| Compound | Space group | Case | Method | Result | observed |
|---|---|---|---|---|---|
| Ti₂C | Fd3̄m | no spin | r2SCAN meta-GGA | density 4.47 g/cm³; cohesive energy 6.41 eV/atom; states at Fermi level 0.376 per eV per atom | - |
| Li₃Ba₃In | Cmcm | - | r2SCAN meta-GGA | density 3.45 g/cm³; energy above competing phases 29 meV/atom; cohesive energy 2.06 eV/atom; states at Fermi level 0.63 per eV per atom | - |
| Tl4As2S5 | Cm | - | r2SCAN+rVV10 | density 6.32 g/cm³; cohesive energy 3.14 eV/atom | - |
| Cu₂₄Al₇Ge | Imm2 | - | r2SCAN meta-GGA | density 7.67 g/cm³; energy above competing phases 5 meV/atom; cohesive energy 4.00 eV/atom; states at Fermi level 0.30 per eV per atom | - |
| KZr2(AsO4)3 | R-3c | - | r2SCAN+rVV10 | density 3.62 g/cm³; energy above competing phases -32 meV/atom; cohesive energy 5.44 eV/atom | - |
| TiTaN | Cmmm | - | r2SCAN meta-GGA | density 10.48 g/cm³; energy above competing phases 121 meV/atom; cohesive energy 7.00 eV/atom; states at Fermi level 0.51 per eV per atom | - |
| FeSb₂Se₄ | C2/m | - | r2SCAN+rVV10 | density 5.76 g/cm³; energy above competing phases 39 meV/atom; cohesive energy 3.32 eV/atom | - |
| AgBi₃ | Imm2 | - | r2SCAN+D4 | density 10.53 g/cm³; energy above competing phases 172 meV/atom; states at Fermi level 0.43 per eV per atom | - |
| LaScNi2Si2 | P-3m1 | - | r2SCAN meta-GGA | density 5.64 g/cm³; energy above competing phases -5 meV/atom; cohesive energy 5.27 eV/atom; states at Fermi level 0.41 per eV per atom | - |
| AlSiCN | Pmn2₁ | - | r2SCAN meta-GGA | density 3.24 g/cm³; energy above competing phases 54 meV/atom; cohesive energy 6.08 eV/atom | - |
| CsAuSnS₃ | C2/m | - | r2SCAN+rVV10 | density 4.99 g/cm³; energy above competing phases 23 meV/atom; cohesive energy 3.62 eV/atom | - |
| Li₄F₃ | P4/nmm | - | r2SCAN meta-GGA | density 1.85 g/cm³; energy above competing phases 87 meV/atom; cohesive energy 3.91 eV/atom; states at Fermi level 0.07 per eV per atom | - |
| δ-AuSn | P6₃/mmc | - | r2SCAN meta-GGA | density 11.38 g/cm³; energy above competing phases -33 meV/atom; cohesive energy 3.44 eV/atom; states at Fermi level 0.32 per eV per atom | density 11.6 g/cm³ (NiAs type) |
| SrMg₅Ge₂ | Immm | - | DFT-LDA | density 3.32 g/cm³; energy above competing phases 32 meV/atom; states at Fermi level 0.31 per eV per atom | - |
| CaGaAlSe₄ | P4/nbm | - | r2SCAN+rVV10 | density 4.34 g/cm³; energy above competing phases 13 meV/atom; cohesive energy 4.10 eV/atom | - |
| Co₃Ru | P6̄m2 | - | r2SCAN meta-GGA | density 9.97 g/cm³; energy above competing phases 150 meV/atom; cohesive energy 4.97 eV/atom; states at Fermi level 0.63 per eV per atom | - |